First-principles data

compound; symmetry; case; functional; remark; result
Cd2SnS3; No. 12; Immm ordered phase; DFT-PBEsol; -; electronic DOS in a window of about ±0.4 eV centered on the Fermi energy 0.132 states/eV per atom
W6CoPtNi4; No. 38; using the Fe6CoPtNi4 cell parameters; DFT-PBEsol; -; electronic DOS in a window of about ±0.4 eV centered on the Fermi energy 0.635 states/eV per atom
Hf2TaVS8; No. 156; -; rVV10; -; "electronic DOS in a window of about ±0.4 eV centered on the Fermi energy 0.387 states/eV per atom; spin polarisation near the Fermi level 47.79 %; max. atomic spin moment m_s 1.155 μB"
TaCoGe; P4222; -; DFT-PBEsol; -; "electronic DOS in a window of about ±0.4 eV centered on the Fermi energy 0.587 states/eV per atom; energy relative to the F-43m ordering 431.7 meV/atom"
Zn2V3MnO8; No. 166; biaxially strained by +1.5% in the (0001) plane; DFT-r2SCAN; doubtful: the cells may be in different spin or electronic states, so their differences needn't come from the stated change; electronic DOS in a window of about ±0.4 eV centered on the Fermi energy 0.344 states/eV per atom
V2TiReS8; No. 25; -; DFT (LDA); -; "electronic DOS in a window of about ±0.4 eV centered on the Fermi energy 0.339 states/eV per atom; spin polarisation near the Fermi level 12.71 %; max. atomic spin moment m_s 0.752 μB"
SrCoPdO6; No. 162; -1% [0001] uniaxial strain; optPBE-vdW; doubtful: a missing or small moment may come from starting with too little spin, or none; "electronic DOS in a window of about ±0.4 eV centered on the Fermi energy 0.698 states/eV per atom; spin polarisation near the Fermi level -19.83 %"
MnNi15; No. 221; using the MnFe15 cell parameters; DFT-r2SCAN; -; "electronic DOS in a window of about ±0.4 eV centered on the Fermi energy 1.491 states/eV per atom; spin polarisation near the Fermi level -74.42 %"